reaction of 5 Mo(CO)6(g) with 6 SiH2I2(g) to give Mo5Si3(s), 3 SiI4(g), 30 CO(g) and 6 H2(g) by optB88-vdW//rev-vdW-DF2 (remark: this method missed its lab check, putting depositions too far uphill) -> E_elec(products) − E_elec(reactants) 22.30 eV, thermodynamic driving force as ΔG of reaction at 200 °C, each gas at 1 bar 2.47 eV, thermodynamic driving force as ΔG of reaction at 300 °C, each gas at 1 bar -1.29 eV, thermodynamic driving force as ΔG of reaction at 400 °C, each gas at 1 bar -4.99 eV